formula; space group; functional; result
tetragonal LiAgCl₂; P4/mmm, no. 123; DFT (PBEsol); "lowest optical phonon at the zone centre (negative if imaginary) 50.78 cm⁻¹; mean electronic relative permittivity 4.255"
orthorhombic Ge₂NI; Pmn2₁, no. 31; rev-vdW-DF2; lowest optical phonon at the zone centre (negative if imaginary) -37.91 cm⁻¹
orthorhombic Cd₂HgSTe₂; Imm2, no. 44; DFT-LDA; lowest optical phonon at the zone centre (negative if imaginary) 22.05 cm⁻¹
tetragonal CeAgCuGe₂; I-4m2, no. 119; MACE-MPA-0 (machine-learned potential); lowest optical phonon at the zone centre (negative if imaginary) 37.83 cm⁻¹
tetragonal Ca₄AsSbO; I4mm, no. 107; DFT (PBEsol); lowest optical phonon at the zone centre (negative if imaginary) 87.95 cm⁻¹
orthorhombic Cd₃SSeTe; Imm2, no. 44; PET-OMAD-S (machine-learned potential); lowest optical phonon at the zone centre (negative if imaginary) 33.13 cm⁻¹
monoclinic GaAlS₃; C2/m, no. 12; PET-OMAD-S (machine-learned potential); lowest optical phonon at the zone centre (negative if imaginary) -48.93 cm⁻¹
rhombohedral Al₂PAs; R3m, no. 160; DFT (PBEsol); lowest optical phonon at the zone centre (negative if imaginary) 85.15 cm⁻¹